DFT results

Q: What does r2SCAN+rVV10 give for trigonal HgGeS (P3m1) ((0001) biaxial strain, ε = -2.4%)?
A: The calculated band gap is 0.7 eV.

Task: estimate the DFT-PBEsol result for BSb (R-3m).
Answer: calculated band gap 0.0 eV

Q: What does SCAN0 give for orthorhombic ordered Ga0.75Al0.25P (Pmm2)?
A: The calculated band gap is 3.1 eV.

Task: estimate the DFT-HSE06 result for tetragonal RhRuZrSc (P4mm).
Answer: calculated band gap 0.0 eV

Task: estimate the DFT-HSE06 result for Hf2Mn3Fe (R-3m).
Answer: calculated band gap 0.0 eV

Task: estimate the DFT-HSE06 result for ilmenite TiNiO3 (uniaxially strained by -1.5% along [0001], zero transverse strain) (remark: not the ground state).
Answer: calculated band gap 4.1 eV

Task: estimate the DD-r2SCANH result for tetragonal RbFr2H3 (I4/mmm).
Answer: calculated band gap 4.4 eV

Task: estimate the r2SCAN+SOC result for tetragonal ordered Ba0.8Ca0.2Te (I4/mmm).
Answer: calculated band gap 1.6 eV

Q: What does DFT-HSE06 give for tetragonal Ga2AsBi (I-42d) (cell parameters taken from Al2AsBi)?
A: The calculated band gap is 0.0 eV.

Task: estimate the DFT-PBEsol result for In2SiSTe2 (Fmm2).
Answer: calculated band gap 0.0 eV

Q: What does optB88-vdW give for tetragonal Rh2SrB2N (I4/mmm) (under 10 GPa pressure)?
A: The calculated band gap is 0.0 eV.

Q: What does DFT-PBEsol give for Ba3PtO4 (I4/mmm) (-0.5% biaxial strain in the (001) plane)?
A: The calculated band gap is 1.6 eV.